TaMo2W3 (P4/mmm), cell parameters taken from TaNb2W3 by vdW-DF2 -> computed E_g 0.00 eV